Ru5Co3Al8 (Pmmm) was studied in r2SCAN meta-GGA (remark: doubtful: it includes the strain energy of another functional's geometry), where its formation energy per atom equals -0.66 eV/atom.
SnSiS4 (C2) was studied in SevenNet-l3i5 (machine-learned potential), where its formation energy per atom equals -0.42 eV/atom.
LiPdAl2 (Fm-3m) was studied in DFT-LDA, where its formation energy per atom equals -0.69 eV/atom.
In2GaP2Sb (P3m1) was studied in DFT (PBE), where its formation energy per atom equals -0.13 eV/atom.
Within DFT (PBE), PbFe2SnO6 (Fm-3m) (remark: doubtful: it includes the strain energy of another functional's geometry) is found to have a formation energy per atom of -1.08 eV/atom.
Sc2Zr2O7 (Fd-3m) was studied in DFT (PBEsol), where its formation energy per atom equals -3.32 eV/atom.
RuCu3 (P4/mmm) was studied in DFT-LDA, where its formation energy per atom equals 0.19 eV/atom.
Within DFT (PBE), SnGeSi10 (Cm) (remark: doubtful: it includes the strain energy of another functional's geometry) is found to have a formation energy per atom of 0.06 eV/atom.